First-principles data

[DFT-PBEsol] LaMn2Si2 (I4/mmm): lowest optical phonon at the zone centre (negative if imaginary) = 153.0 cm⁻¹
[DFT-r2SCAN] MoSi2-type Ti2Pd (I4/mmm), +1.5% biaxial strain in the (110) plane: lowest optical phonon at the zone centre (negative if imaginary) = 140.1 cm⁻¹
[r2SCAN+D3(BJ)-ATM] CsRbLi2Zn2O4 (C222, orthorhombic), -2% [001] uniaxial strain: lowest optical phonon at the zone centre (negative if imaginary) = 53.08 cm⁻¹, mean electronic relative permittivity = 3.422, long-wavelength refractive index (mean over directions) = 1.850
[PET-OMat-S (machine-learned potential)] Sb3GaN2As2 (Cmm2, orthorhombic): lowest optical phonon at the zone centre (negative if imaginary) = -112.3 cm⁻¹
[bond-order (force field)] Cd2SeTe (I-42d), at 1.5 GPa: lowest optical phonon at the zone centre (negative if imaginary) = 70.64 cm⁻¹
[DFT-r2SCAN] MgCdCu4O6 (Pmm2, orthorhombic): lowest optical phonon at the zone centre (negative if imaginary) = 78.47 cm⁻¹
[DFT-r2SCAN] MnAl2 (P4/mmm, tetragonal), same cell size and shape as MnGa2: lowest optical phonon at the zone centre (negative if imaginary) = 211.4 cm⁻¹
[DFT-r2SCAN] NaAlSnTeSe3 (P1, triclinic), at a pressure of 6 GPa: lowest optical phonon at the zone centre (negative if imaginary) = 54.15 cm⁻¹, mean electronic relative permittivity = 6.941, long-wavelength refractive index (mean over directions) = 2.635